With DD-r2SCANH, we obtain for Hf3ZrO8 (I-42m) a computed widest DOS gap near the Fermi level E<sub>F</sub> of 6.868 eV and a computed energy separation between the highest filled and lowest empty states of 6.868 eV.
Calculations on CuAg3Br2Cl6 (Cm) with r2SCAN+D3(BJ) yield a volumetric mass density of 4.363 g cm⁻³, an a-axis lattice constant of 13.32 Å, a length of lattice vector b of 7.125 Å, a c of 7.154 Å and a β angle of the conventional unit cell of 121.6 °.
Calculations on SrMgZn<sub>2</sub>F<sub>8</sub> (Cmmm) with WC yield a computed E<sub>gap</sub> of 5.03 eV.
Calculations on B substituting for Zn (4-fold site) in Zn2HfO4 (Imma) (1 in 8) with BEEF-vdW (remark: doubtful: it includes the strain energy of another functional's geometry) yield a substitution energy E<sub>sub</sub> of 2.04 eV.
Calculations on CoPt<sub>3</sub>Al<sub>4</sub> (R3) with HSE06 yield a ΔE<sub>f</sub> of -0.94 eV atom⁻¹.
With MS1, we obtain for Ti<sub>5</sub>IrGa<sub>2</sub> (100) (I4/mmm) (9.0 Å slab) a density of states within about 0.2 eV of the Fermi energy of 1.051 states/eV per atom.
Calculations on a Hg<sub>In</sub> center in NbMn<sub>4</sub>In (F-43m) (substituted fraction x = 1/4) with HSE12 yield a density of states within about 0.4 eV of the Fermi energy of 0.309 states/eV per atom, a spin polarization near the Fermi level of 22.08 %, a net μ<sub>spin</sub> per cell of 54.94 μ_B and a maximum spin magnetic moment on a single atom of 3.787 μ_B.
With PBEsol, we obtain for Mn substituting for Cu in Pt2CuAl (P4/mmm) (12.5% Mn) an a-axis lattice constant of 3.947 Å, a c of 3.513 Å, a ⟨d⟩ from the doped site to its 12 NNs of 2.705 Å and a change in average atomic volume of 0.548 %.
With r2SCAN, we obtain for Mo substituting for Ir in B2 IrAl (Pm-3m) (25% Mo) a density of states within about 0.4 eV of the Fermi energy of 0.599 states/eV per atom.
With BLYP, we obtain for Ti<sub>6</sub>C<sub>3</sub>SO (C2) a ΔE<sub>f</sub> of -1.37 eV atom⁻¹.
With N12, we obtain for YPdNiIn (110) (F-43m) (9.3 Å slab) a density of states within about 0.2 eV of the Fermi energy of 0.631 states/eV per atom.
With LDA, we obtain for MgBiO<sub>3</sub> (R-3) a directionally averaged hole effective mass (harmonic mean) of 1.708 m_e.
Calculations on In substituting for Sn in SnSb4Se7 (P21/m) (1 in 4) with BEEF-vdW (remark: doubtful: it includes the strain energy of another functional's geometry) yield a substitution energy E<sub>sub</sub> of 0.53 eV.
With HSE06, we obtain for a V<sub>Se</sub><sup>0</sup> center in K<sub>2</sub>PbSSe (P-1) (supercell of 30 atoms) a computed widest DOS gap near the Fermi level E<sub>F</sub> of 1.238 eV and a computed energy separation between the highest filled and lowest empty states of 0.640 eV.
With r2SCAN, we obtain for ordered Sr<sub>2.5</sub>Ca<sub>0.5</sub>Zn<sub>2</sub> (101) (P4/mmm) (11.3 Å slab) a density of states within about 0.2 eV of the Fermi energy of 0.878 states/eV per atom.
With r2SCAN+D3(BJ), we obtain for a two-dimensional structure of ZrTeSe<sub>4</sub> (C2/m) (number of layers: 2) a cleavage energy E<sub>cl</sub> of 0.34 J/m^2.